compound  symmetry  system  method  remark  result
tungsten semicarbide  Pbcn  (001)-oriented surface, 10.4 Å thick film  AM05  -  DOS within ~0.2 eV of E_F 0.632 states/eV per atom
Mg₃Cd  -  (101̄1)-oriented film, slab thickness of about 7 Å  revPBE  doubtful: the k-mesh, or the interpolation on it, may be too coarse  DOS within ~0.2 eV of E_F 0.398 states/eV per atom
vanadium monophosphide  -  (101̄0)-oriented film, approximately 8 Å thick, with Se on the outermost P sites  DFT (PBEsol)  -  DOS within ~0.2 eV of E_F 1.015 states/eV per atom; spin polarization P close to the Fermi level -1.93 %; largest local spin magnetic moment μ_spin 0.212 μB
CoNi2Si6  I4/mmm  (100) surface, 7.6 Å film  DFT (PBEsol)  -  DOS within ~0.2 eV of E_F 0.256 states/eV per atom
MoPt₂  Immm  (001)-oriented surface, 8.3 Å thick film  r2SCAN+rVV10  -  DOS within ~0.2 eV of E_F 0.843 states/eV per atom
Ru2Ir  C2/m  -  DFT (PBE)  -  DOS within ~0.2 eV of E_F 0.872 states/eV per atom
rhodium monosilicide  P2₁/c  (010)-oriented surface, 6.9 Å thick film  DFT-LDA  -  DOS within ~0.2 eV of E_F 0.317 states/eV per atom
WMoSi₄  -  (010)-oriented film, film thickness ca. 8 Å, Miller indices {001} in the underlying tetragonal lattice, As substitution at the outermost Si positions  r2SCAN meta-GGA  doubtful  DOS within ~0.2 eV of E_F 0.756 states/eV per atom
PtCu2  C2/m  (100) surface, 4.0 Å film  DFT (PBE)  doubtful  DOS within ~0.2 eV of E_F 0.706 states/eV per atom
FeCoSeTe  Pmm2  isolated sheet, 3-layer slab  DFT-LDA  doubtful  DOS within ~0.2 eV of E_F 0.548 states/eV per atom
LaYTe₆  Amm2  isolated sheet, 2-layer slab  PBE+D3(BJ)  -  DOS within ~0.2 eV of E_F 0.234 states/eV per atom
zirconium digermanide  Cmcm  (001)-oriented surface, 5.7 Å thick film  DFT (PBE)  doubtful  DOS within ~0.2 eV of E_F 0.507 states/eV per atom
TiTaSi₂  Immm  -  DFT (PBE)  -  DOS within ~0.2 eV of E_F 0.477 states/eV per atom; mean Fermi velocity ⟨v_F⟩ 5.523 10⁵ m/s
In  -  (001) film, about 7 Å thick, with Al for the outermost In  DFT (PBE)  doubtful  DOS within ~0.2 eV of E_F 0.684 states/eV per atom
TaMoCN  P-6m2  (11-20) surface, 5.4 Å film  DFT (PBE)  -  DOS within ~0.2 eV of E_F 0.304 states/eV per atom
zirconium diphosphide  Pnma  (010)-oriented surface, 5.2 Å thick film  DFT (PBEsol)  -  DOS within ~0.2 eV of E_F 0.245 states/eV per atom
C16 Zr₂Ni  I4/mcm  (101)-oriented surface, 10.2 Å thick film  r2SCAN meta-GGA  -  DOS within ~0.2 eV of E_F 1.073 states/eV per atom
Y₃Si₂I  P3̄m1  -  DFT (PBEsol)  -  DOS within ~0.2 eV of E_F 0.332 states/eV per atom; polycrystalline shear modulus in the Voigt-Reuss-Hill approximation 26.42 GPa; isotropic Young's modulus in the Voigt–Reuss–Hill (VRH) scheme 67.35 GPa; elastic stiffness constant C11 83.81 GPa; elastic stiffness constant C12 39.61 GPa; elastic stiffness constant C13 31.61 GPa
Rh  Fm-3m  (111) surface, 10.9 Å film  PW91  -  DOS within ~0.2 eV of E_F 1.666 states/eV per atom
WMo4  Fmmm  (010) surface, 8.9 Å film  DFT (PBEsol)  -  DOS within ~0.2 eV of E_F 0.912 states/eV per atom
IrNiCuAl₃  P4mm  (110)-oriented surface, 6.3 Å thick film  r2SCAN meta-GGA  -  DOS within ~0.2 eV of E_F 0.524 states/eV per atom
WMoC  Pna21  (010) surface, 9.1 Å film  DFT (PBE)  -  DOS within ~0.2 eV of E_F 0.608 states/eV per atom
RuRh  P6̄m2  (112̄0)-oriented surface, 4.0 Å thick film  DFT (PBEsol)  -  DOS within ~0.2 eV of E_F 2.241 states/eV per atom
CdI2-type titanium(IV) telluride  -  isolated sheet, 1 monolayer  DFT-LDA  -  DOS within ~0.2 eV of E_F 0.493 states/eV per atom
HfZr₂N₃  P3̄m1  (101̄0)-oriented surface, 5.5 Å thick film  DFT (PBEsol)  -  DOS within ~0.2 eV of E_F 0.502 states/eV per atom
Sc₂VN₃  P3̄m1  -  DFT-LDA  -  DOS within ~0.2 eV of E_F 0.270 states/eV per atom
PtPdGeSi  P2₁/m  (010)-oriented surface, 3.6 Å thick film  DFT (PBEsol)  -  DOS within ~0.2 eV of E_F 0.655 states/eV per atom
Co₂ZnSn  P4/mmm  (110)-oriented surface, 4.3 Å thick film  RPBE  -  DOS within ~0.2 eV of E_F 1.255 states/eV per atom; spin polarization P close to the Fermi level -64.22 %; largest local spin magnetic moment μ_spin 1.363 μB
Ti₂GaAl  Pmmm  (110)-oriented surface, 9.3 Å thick film  r2SCAN meta-GGA  -  DOS within ~0.2 eV of E_F 0.960 states/eV per atom
NbW₂S₃Se₃  Cm  -  PBE+D3(BJ)  -  DOS within ~0.2 eV of E_F 0.352 states/eV per atom
RuNi  -  (100) film, about 8 Å thick ({111} on the underlying cubic axes), with Rh for the outermost Ni  revPBE  -  DOS within ~0.2 eV of E_F 1.421 states/eV per atom
Ni2GeSi  P21  (100) surface, 4.7 Å film  r2SCAN+rVV10  -  DOS within ~0.2 eV of E_F 0.383 states/eV per atom